Simulation summary

ZnSc2SnN4 (zinc scandium tin nitride) (Pm) was studied in LDA, where its heat of formation equals -1.25 eV atom⁻¹. magnesium orthosilicate (Fddd) was studied in AM05 (remark: doubtful: it includes the strain energy of another functional's geometry), where its heat of formation equals -2.70 eV atom⁻¹. When Mg2SiO4 (Pnma) is measured, the formation enthalpy is -2174 kJ/mol (298 K). the Mg-Pt-Al compound MgPt2Al (I4/mmm) was studied in PET-OMat-S (machine-learned potential), where its heat of formation equals -0.93 eV atom⁻¹. the Ba-Zn-In compound BaZnIn3 (I4mm) was studied in PET-OMat-S (machine-learned potential), where its heat of formation equals -0.37 eV atom⁻¹. Cd2SeTe (P4/nmm) was studied in HSE06 (remark: doubtful: it includes the strain energy of another functional's geometry), where its heat of formation equals -0.46 eV atom⁻¹. SrPbBaBN3 (I4/mmm) was studied in WC, where its heat of formation equals -0.60 eV atom⁻¹. Within PBEsol, TiAu8 (I4/mmm) is found to have a heat of formation of -0.12 eV atom⁻¹. the Co-Pt-Ni compound Co4PtNi15 (P4/mmm) was studied in r2SCAN, where its heat of formation equals -0.01 eV atom⁻¹. Within PET-MAD-S 1.6 (machine-learned potential), SrZn2F6 (strontium zinc fluoride) (C2/m) is found to have a heat of formation of -3.14 eV atom⁻¹. Ga2Al3P4As (Imm2) was studied in PET-OMat-S+D3(BJ) (machine-learned potential), where its heat of formation equals -0.47 eV atom⁻¹. HfNiGe2 (P4/nmm) was studied in BLYP (remark: doubtful: it includes the strain energy of another functional's geometry), where its heat of formation equals -0.28 eV atom⁻¹. Cs5F4Cl (C2/m) was studied in PET-MAD-S 1.6 (machine-learned potential), where its heat of formation equals -2.73 eV atom⁻¹. Within PET-OMat-S (machine-learned potential), FeCoPd2 (I4/mmm) is found to have a heat of formation of -0.02 eV atom⁻¹. Within MACE-MPA-0 (machine-learned potential), the La-Pd-Cu-Al compound La3Pd2CuAl3 (P-62m) is found to have a heat of formation of -0.67 eV atom⁻¹. the Ra-Sn compound Ra2Sn (Fm-3m) was studied in PET-MAD-S 1.6 (machine-learned potential), where its heat of formation equals -0.57 eV atom⁻¹. the Ag-Cu-Al compound Ag4Cu3Al (R3m) was studied in r2SCAN, where its heat of formation equals 0.06 eV atom⁻¹.